Calculated properties

SevenNet-0 (machine-learned potential) predicts that Ag2SiTe3 (Cmc21) has a θ_D^el of 128.2 K.
DFT-PBEsol predicts that Sr2FeNbO6 (P21/c) (remark: not the ground state) has a θ_D^el of 462.8 K.
MACE-MPA-0 (machine-learned potential) gives Ti4AgAu3Zn8 (I4/mmm) a θ_D^el of 293.0 K.
PET-MAD-S 1.6 (machine-learned potential) gives ordered Cs0.75Rb0.25Hg (P1) a θ_D^el of 79.44 K.
DFT-HSE06 gives ordered MgSe0.75S0.25 (P-43m) a θ_D^el of 281.7 K.
PET-OMat-S (machine-learned potential) gives Ta2CoRu3 (R-3m) a θ_D^el of 347.7 K.
DFT-PBEsol gives ScZr2Co (Pnma) a θ_D^el of 282.7 K.
PET-OMat-S (machine-learned potential) predicts that ZnTa2O6 (C2/m) has a θ_D^el of 307.2 K.
DFT-r2SCAN gives La6As2S (C2/m) a θ_D^el of 201.6 K.
DFT-PBEsol gives TaCo2B4 (Immm) a θ_D^el of 750.5 K.
DFT (LDA) gives Rb2K2AuBr2Cl (P2/m) a θ_D^el of 152.9 K.
SevenNet-0 (machine-learned potential) predicts that Zn2CuAg (Imma) has a θ_D^el of 171.9 K.
PET-MAD-S 1.6 (machine-learned potential) gives ordered In0.8Al0.2P0.4Sb0.6 (C2) a θ_D^el of 241.4 K.
PET-OMat-S (machine-learned potential) predicts that RbSc5Se8 (C2/m) has a θ_D^el of 256.1 K.
HISS predicts that V5W3 (Cmmm) has a θ_D^el of 343.2 K.
MACE-MPA-0 (machine-learned potential) predicts that TiRu4Ge3 (Pmmm) has a θ_D^el of 445.8 K.
MACE-MPA-0 (machine-learned potential) predicts that CrMoFe (Cmmm) has a θ_D^el of 472.6 K.
DFT-PBEsol predicts that Ba4AuAg2 (C2/m) has a θ_D^el of 129.2 K.
DFT-PBEsol gives Rh4NiZn (C2/m) a θ_D^el of 432.8 K.
DFT-PBEsol predicts that BaCa2Mg (P4/mmm) has a θ_D^el of 189.9 K.
SevenNet-0+D3(BJ) (machine-learned potential) predicts that HfMo2O8 (Pmn21) has a θ_D^el of 293.5 K.
DFT-PBEsol gives La2AsBi (R-3m) a θ_D^el of 222.7 K.
DFT-PBEsol gives SiGe4C3 (I-42m) a θ_D^el of 618.4 K.
PET-OMAD-S (machine-learned potential) predicts that Ta2NbSi2 (P4/mbm) has a θ_D^el of 416.9 K.